MACE-MPA-0 (machine-learned potential) gives monoclinic LaAcK2S4 in P2/m a heat of formation of -1.91 eV atom⁻¹.
DFT-PBEsol predicts that orthorhombic IrTaHf2O8 in Cmm2 has a heat of formation of -2.71 eV atom⁻¹.
DFT-PBEsol predicts that cubic GaAuHf in F-43m has a heat of formation of -0.52 eV atom⁻¹.
DFT-r2SCAN predicts that monoclinic Tl2Ag2S3Se in C2 has a heat of formation of -0.25 eV atom⁻¹.
r2SCAN+D4 predicts that orthorhombic GaAgRbF5 in Pmmm has a heat of formation of -2.51 eV atom⁻¹.
DFT-r2SCAN gives Al7GaC2O8 in Cm a heat of formation of -2.40 eV atom⁻¹.
r2SCAN-L predicts that orthorhombic Zn2AuLaSi in Imm2 (remark: doubtful: it includes the strain energy of another functional's geometry) has a heat of formation of -0.54 eV atom⁻¹.
HSE06+D3(BJ) gives monoclinic SnMo2TiS8 in P2/m a heat of formation of -0.81 eV atom⁻¹.
vdW-DF-cx predicts that Ba3Sn2S7 in I4/mmm (remark: doubtful: it includes the strain energy of another functional's geometry) has a heat of formation of -1.40 eV atom⁻¹.
r2SCAN-L predicts that YLaIrZn in F-43m has a heat of formation of -0.58 eV atom⁻¹.
DFT-PBEsol predicts that orthorhombic WMoTa2N4 in Amm2 has a heat of formation of -0.87 eV atom⁻¹.
rSCAN gives Ba3Mg2 in P-3m1 (remark: doubtful: it includes the strain energy of another functional's geometry) a heat of formation of 0.02 eV atom⁻¹.
DFT-HSE06 gives monoclinic WMo2Nb3B6 in C2 a heat of formation of -0.73 eV atom⁻¹.
DFT-r2SCAN predicts that In2AlNSb2 in I-4m2 has a heat of formation of 0.05 eV atom⁻¹.
DFT-PBEsol predicts that Mo6AlGe in Pm-3 has a heat of formation of -0.24 eV atom⁻¹.
DFT-PBEsol predicts that trigonal GaB3As3P in P3m1 has a heat of formation of 0.01 eV atom⁻¹.
DFT-PBEsol gives trigonal PbGaIO6 in P312 a heat of formation of -1.08 eV atom⁻¹.
DFT-PBEsol gives Ca4Mg2Sb3As in Cm a heat of formation of -0.94 eV atom⁻¹.
r2SCAN+D3(BJ) predicts that rhombohedral Sc2Se3 (scandium(III) selenide) in R-3 has a heat of formation of -1.98 eV atom⁻¹.
DFT-PBEsol predicts that YAu2Ge2 in I4/mmm has a heat of formation of -0.52 eV atom⁻¹.
RPA@r2SCAN gives TlAl3P4 in P3m1 a heat of formation of -0.52 eV atom⁻¹.
DFT-r2SCAN predicts that InAl2GaAsBi3 in Pm has a heat of formation of -0.10 eV atom⁻¹.
PET-OMat-S (machine-learned potential) predicts that cubic BiPdOs in F-43m has a heat of formation of 0.80 eV atom⁻¹.
N12 gives hexagonal AlGaZr6 in P-6m2 a heat of formation of -0.32 eV atom⁻¹.